| compound | system | functional | remark | result |
|---|---|---|---|---|
| thermal ALD of Al3Ti on Al-terminated Al3Ti(110) from TiF4, then AlI3, then H2 | doses: 10 Pa for 2 s then 100 Pa for 10 s then 100 Pa for 10 s, with 5 s purges | a mean-field microkinetic model on rev-vdW-DF2 (worse than guessing on published processes) | this model missed its lab check; no growth of Al3Ti; that may be false, as this functional puts deposition too far uphill | net per-cycle Al growth at 200 °C 0.00 atoms/nm²; net per-cycle Ti growth at 200 °C 0.00 atoms/nm² |
| CoAl film grown by thermal ALD from sequential Co(CO)3(NO) and AlH(CH3)2 exposures, in that order, on Al/Co-terminated CoAl(110) | doses: 10 Pa for 2 s then 100 Pa for 10 s, with 5 s purges | a mean-field microkinetic model on rev-vdW-DF2 (worse than guessing on published processes) | this model missed its lab check; growth from the precursor alone may be false; the model has no sink for the precursor's carbon, so any that stays limits growth; saturation is unsure, as dense layers rebuild the surface; the cycles deposit an excess of the co-reactant's metal, with solid C favoured; the co-reactant alone keeps depositing its own metal | net per-cycle Al growth at 400 °C 690 atoms/nm²; net per-cycle Co growth at 400 °C 0.00 atoms/nm² |
| thermal atomic layer deposition of Al3Sc from ScBr3, followed by Al(CH3)2Cl and then H2, on the mixed Al/Sc-terminated Al3Sc(111) surface | doses: 10 Pa for 2 s then 100 Pa for 10 s then 100 Pa for 10 s, with 5 s purges | a mean-field microkinetic model on optB88-vdW//rev-vdW-DF2 (worse than guessing on published processes) | this model missed its lab check; saturation is unsure, as dense layers rebuild the surface; no growth of Al3Sc, with solid C favoured; that may be false, as this functional puts deposition too far uphill; the co-reactant alone keeps depositing its own metal; not yet steady | net per-cycle Al growth at 300 °C 0.00 atoms/nm²; net per-cycle Sc growth at 300 °C 0.00 atoms/nm² |
| thermal ALD of RhAl on Al/Rh-terminated RhAl(110) from [RhCl(CO)2]2, then Al(CH3)3, then H2 | doses: 10 Pa for 2 s then 100 Pa for 10 s then 100 Pa for 10 s, with 5 s purges | a mean-field microkinetic model on r²SCAN+rVV10//rev-vdW-DF2 (worse than guessing on published processes) | this model missed its lab check; growth from the precursor alone may be false; the model has no sink for the precursor's carbon, so any that stays limits growth; self-limited growth, off the film's composition | net per-cycle Al growth at 200 °C 0.75 atoms/nm²; net per-cycle Rh growth at 200 °C 20 atoms/nm² |
| thermal ALD of TiAl on Al-terminated γ-TiAl(110) from Ti(CH3CH(CH3)O)4, then AlCl3, then H2 | doses: 10 Pa for 2 s then 100 Pa for 10 s then 100 Pa for 10 s, with 5 s purges | a mean-field microkinetic model on RPBE//rev-vdW-DF2 (worse than guessing on published processes) | this model missed its lab check; the model has no sink for the precursor's carbon, so any that stays limits growth; saturation is unsure, as dense layers rebuild the surface; no growth of TiAl; that may be false, as this functional puts deposition too far uphill | net per-cycle Al growth at 100 °C 0.00 atoms/nm²; net per-cycle Ti growth at 100 °C 0.00 atoms/nm²; net per-cycle Al growth at 200 °C -0.046 atoms/nm²; net per-cycle Ti growth at 200 °C -0.046 atoms/nm² |
| RuCl4/Al(C2H5)3 thermal ALD of RuAl (RuCl4 dosed first) on Al-terminated RuAl(100) | doses: 10 Pa for 2 s then 100 Pa for 10 s, with 5 s purges | a mean-field microkinetic model on optB88-vdW//rev-vdW-DF2 (worse than guessing on published processes) | this model missed its lab check; growth from the precursor alone may be false; no growth of RuAl, with solid C favoured; that may be false, as this functional puts deposition too far uphill | net per-cycle Al growth at 100 °C 0.00 atoms/nm²; net per-cycle Ru growth at 100 °C 0.00 atoms/nm² |
| thermal ALD of Al3Ta on Al-terminated Al3Ta(110) from TaCp(CO)4, then Al(N(CH3)2)3, then H2 | doses: 10 Pa for 2 s then 100 Pa for 10 s then 100 Pa for 10 s, with 5 s purges | a mean-field microkinetic model on optB88-vdW//rev-vdW-DF2 (worse than guessing on published processes) | this model missed its lab check; the model has no sink for the precursor's carbon, so any that stays limits growth; no growth of Al3Ta, with solid C favoured; that may be false, as this functional puts deposition too far uphill; not yet steady | net per-cycle Al growth at 400 °C 0.27 atoms/nm²; net per-cycle Ta growth at 400 °C 0.00 atoms/nm² |
| thermal ALD of IrAl on Al/Ir-terminated IrAl(110) from Ir(EtCp)(cod), then AlCl3, then H2 | doses: 10 Pa for 2 s then 100 Pa for 10 s then 100 Pa for 10 s, with 5 s purges, cod: 1,5-cyclooctadiene | a mean-field microkinetic model on optB88-vdW//rev-vdW-DF2 (worse than guessing on published processes) | this model missed its lab check; the model has no sink for the precursor's carbon, so any that stays limits growth; no growth of IrAl, with solid C favoured; that may be false, as this functional puts deposition too far uphill | net per-cycle Al growth at 300 °C 0.00 atoms/nm²; net per-cycle Ir growth at 300 °C 0.00 atoms/nm²; net per-cycle Al growth at 400 °C 0.13 atoms/nm²; net per-cycle Ir growth at 400 °C 0.13 atoms/nm² |